1. orthorhombic NiCo3B2 (space group Fmm2): r²SCAN volume 9 Å³/atom
2. In2Al4AsPSb4 (space group Cm): HSE calculated band gap 0.3 eV
3. tetragonal MgCu2F12 (space group P-4m2), at 2 GPa: PBE0 calculated band gap 2.3 eV
4. YTi3N4 (space group P63/mmc): r²SCAN energy of formation -1.9 eV/atom